DFT results

At the transition-state theory on optB88-vdW//r²SCAN+rVV10 level, the reaction EtSH → C2H5S* + H* (EtSH = ethanethiol) on bare ruthenium(0001) (1.01 nm² supercell, gas pressure 10 Pa) (remark: r2SCAN+rVV10 missed its lab check on sticking probabilities) shows a log10 of the rate constant of the reaction from the adsorbed state in s⁻¹ (250 °C) of 10.7. At the rev-vdW-DF2 level, SiCl<sub>3</sub>N(C(CH<sub>3</sub>)(NCH<sub>3</sub>))(CH<sub>3</sub>) adsorbed on the mixed Co/Si-terminated CoSi(100) surface (remark: a lower, chelated state may have been missed) shows a zero-point energy change on adsorption of 0.04 eV, a net Bader charge on the adsorbate of -0.03 e, a work function change on adsorption (one adsorbate per 1.56 nm²) of -0.92 eV and a highest harmonic wavenumber of the adsorbate of 3055 cm-1. According to HSE06 on r²SCAN+rVV10 geometries, layered hexagonal (held flat) Al0.75Sc0.25N with Y on 8.33% of the cation sites (clamped to the wurtzite phase's (0001) plane at +2% biaxial strain, one quasi-random Al32Sc12Y4N48 cell) (remark: not checked against measurements) has an energy relative to the wurtzite film of 156.8 meV per formula unit. According to HSE06 on r²SCAN+rVV10 geometries, sphalerite-structure AlN:Sc (33.3 at.% of cations) (fully relaxed, single Al<sub>32</sub>Sc<sub>16</sub>N<sub>48</sub> SQS) (remark: not checked against measurements) has a highest filled level relative to the wurtzite phase's (aligned at the anions) of -0.19 eV and a lowest empty level relative to the wurtzite phase's (aligned at the anions) of -0.70 eV. According to DFT-HSE06, ScZn12 in I4/mmm (r2SCAN structure) has a mean Fermi velocity of 11.7 ×10⁵ m/s. At the rev-vdW-DF2 level, the band of the umbrella of CH3 bonded to Si (2 modes per cell) at the reacting site after the step O-H* + SiMe2(NMe2)2 → O-SiMe2(NMe2)* + HNMe2 on hydroxylated (-111)-oriented monoclinic HfO<sub>2</sub> surface with 2.3 × 10¹⁴ terminal and 2.3 × 10¹⁴ bridging OH per cm² (supercell cross-section 1.3 nm²) (remark: not checked against measurements; the product may have lower forms) shows an infrared intensity (per cell, field normal to the surface) of 28 km/mol. At the rev-vdW-DF2//r²SCAN+rVV10 level, the reaction Zr* + F* + SiCl4(g) → ZrCl* + SiFCl3(g) at the added Zr atom (originally bonded to 6 F) on β-ZrF<sub>4</sub>(100) with one ZrF<sub>4</sub> adunit (1.54 nm^2 surface supercell) (remark: not checked against measurements) shows a reaction energy of the ligand's uptake of -0.19 eV. At the ωB97M-V//PBE0-D3(BJ) level, the gas-phase reaction GeCl4 → GeCl3 + Cl shows a bond dissociation enthalpy at 298 K of 367.5 kJ/mol, a Gibbs energy of reaction at 298 K and 1 bar of 322 kJ/mol, a Gibbs energy of reaction at 500 K and 1 bar of 291 kJ/mol and a Gibbs energy of reaction at 700 K and 1 bar of 260 kJ/mol. At the PBEsol on r²SCAN+rVV10 geometries level, a nitrogen vacancy located in the (11-20) 180° domain wall of wurtzite-structure AlN (armchair IDB, q = +1, 107 Å² of boundary per defect) (remark: not checked against measurements; uncorrected for its images' field, which can attract the wall) shows a binding energy to the wall (positive if they attract) of 0.203 eV and a size of its energy difference between the two domains of 0.000 eV. According to B2GP-PLYP-D3(BJ)//ωB97X-D3(BJ), gaseous MoMe(CO) (name: carbonyl(methyl)molybdenum) (remark: not checked against measurements; a ground state's spin is unsure) has an adiabatic electron affinity of 0.80 eV and an anion vertical detachment energy of 1.09 eV. According to DFT-PBEsol, the band of the bend of OH bonded to two Al and Hf (the higher in wavenumber of 2 such; 2 modes per cell) at the reacting site before the step O-H* + O-HfCl3* → (O)2HfCl2* + HCl (earlier: HfCl4 binds at O-H and loses Cl as HCl) on hydroxylated (0001) surface of α-Al<sub>2</sub>O<sub>3</sub> at a bridging OH coverage of 15.3 nm⁻² (supercell cross-section 1.4 nm²) (remark: not checked against measurements; rough, from few k-points) has an infrared intensity (per cell, summed over both in-plane directions) of 240 km/mol. According to HSE06 ΔSCF on r²SCAN+rVV10 geometries, an N atom (in N2, which has no bond to the surface; bonded to N; one of 2 alike) of reacted N2O (split into N2 (with no bond to the surface) and O (on Si)) on F-terminated Si(100)-(2×1) (one F per dimer atom) (surface coverage 0.85 nm⁻²) (remark: other products may be lower; less sure, as electrons probably drifted into a level that the hole pulls down) has a core-level N 1s binding energy (from the vacuum level of the adsorbate-free surface, calibrated to one measured line) of 408.32 eV. At the optB88-vdW//r²SCAN+rVV10 level, the reaction C5H13O2Si* + H2O → C5H14O3Si + H* at a full inhibitor layer of trimethoxy(propyl)silane (bound by Si(nPr)(OMe)3 → SiC5H13O2* + CH2O* + ½ H2; 2.0 per nm²) on bare tungsten(110) (simulation cell cross-section 1.48 nm²) (remark: r2SCAN+rVV10 missed its lab check on layers' densities and losses; a lower path may exist; other bonds change too; the reference surface relaxed to a lower form) shows an activation barrier (from the adsorbed state) of 1.21 eV and a transition-state energy (relative to the separated reactants) of 0.89 eV. At the RPBE level, NiAl in Pm-3m (under a constant hydrostatic pressure of 8 GPa, in shear on (110) along [001], other stresses relaxed, stress and strain counted from the hydrostatic state) shows a true shear stress (at 1.4% shear strain) of 1.79 GPa, a true shear stress (at 3.5% shear strain) of 4.45 GPa, a true shear stress (at 7% shear strain) of 8.65 GPa, a true shear stress (at 10.5% shear strain) of 12.2 GPa, a true shear stress (at 14% shear strain) of 15.0 GPa and a true shear stress (at 17.5% shear strain) of 16.7 GPa. According to DD-PBE0, interstitial F in amorphous In-Ga oxide (In:Ga = 2:1) (at a site where it rests at charge -1 as a fluoride ion, with F bonded to In at 2.09 Å, In at 2.40 Å, In at 2.41 Å, Fermi level at the conduction band minimum, against ½F2) (remark: a learned potential made the glass; not checked against measurements; one site in one model; includes a lasting rearrangement of the glass) has a formation energy (charge -1) of -3.42 eV. At the r²SCAN+rVV10 level, oxygen vacancy (V_O) close to the interface between amorphous HfO<sub>2</sub> and amorphous InGaZnO<sub>4</sub> (1.5 Å into the amorphous HfO2 from interface 2, total charge 0, reaction: the O vacancy + H2 → 2 H on its cations) (remark: one path at one site in one model; not checked against measurements) shows a reverse barrier of 1.02 eV.